Computed values

1. gaseous PhEt, name: ethylbenzene: binary-encounter-Bethe (BEB) theory on G0W0 levels//ωB97X-D3(BJ) (remark: not checked against measurements) electron-impact ionization rate coefficient (Maxwellian electrons, kT = 2 eV) 6.2e-16 m³/s, electron-impact ionization rate coefficient (Maxwellian electrons, kT = 3 eV) 4.6e-15 m³/s, electron-impact ionization rate coefficient (Maxwellian electrons, kT = 5 eV) 2.8e-14 m³/s, electron-impact ionization rate coefficient (Maxwellian electrons, kT = 10 eV) 1.4e-13 m³/s
2. β-Si3N4(0001) with 6.0 NH2 and 6.0 NH per nm², reaction N-Zr(NH2)(NMe2)2* + NH3 → N-Zr(NH2)2(NMe2)* + HNMe2 (co-reactant's ligand exchange; following N-H* + Zr(NMe2)4 → N-Zr(NMe2)3* + HNMe2 and then N-Zr(NMe2)3* + NH3 → N-Zr(NH2)(NMe2)2* + HNMe2; the grafted Zr is bonded to one NH and one NH2 of the surface), 1.50 nm² cell: HSE06-D3(BJ)//r2SCAN+rVV10 with a CCSD(T) cluster correction (remark: not checked against measurements) reaction energy (from the separated reactants to the separated products) 0.46 eV, reaction energy (from the separated reactants to the adsorbed products, before desorption) -0.43 eV, desorption energy of the gaseous product 0.89 eV
3. Si-Br bond scission by HF in the halogen-etched Si model cluster Si(SiH3)3-Br in water, with 1 more explicit water and 1 M etchant, adduct-forming associative path: ωB97M-V/C-PCM//B3LYP-D4 (remark: this method missed its lab check; the change with temperature is unreliable) log10 of the Eyring rate per bond in s⁻¹ (80 °C, 1 mol/L of etchant) 4.8
4. gallium nitride (space group P6_3mc), (10-10) cleavage through a layer of interstitial H, wurtzite phase, H areal density 12.09 nm⁻², i.e. 2 per in-plane primitive cell, no net charge, cleavage between atomic layers separated by 1.84 Å, mixed Ga/N termination on each side: DFT (r2SCAN) (remark: the guests' form in the crystal is probably only metastable) largest atomic magnetic moment (at a rigid opening of 1.4 Å) 0.16 μB, largest atomic magnetic moment (at a rigid opening of 2.2 Å) 0.23 μB, largest atomic magnetic moment (rigidly separated, far apart) 0.24 μB